Calculated properties

According to DFT-r2SCAN, a neutral Ga vacancy in Hf6NiGa2 [P-62m] (Ga-rich) has a unrelaxed formation energy of 3.59 eV.

According to DFT-r2SCAN, v_Sn^{0} in Sn3GaZr5 [No. 193] (Sn-rich) has a unrelaxed formation energy of 4.07 eV.

At the r2SCAN+rVV10 level, v_Y^{0} in YRbGeSe3 [No. 11] (Y-rich) shows a unrelaxed formation energy of 8.94 eV.

At the r2SCAN+rVV10 level, a neutral Ta vacancy in TlTaOBr2Cl2 [C2] (Ta-rich) shows a unrelaxed formation energy of 15.62 eV.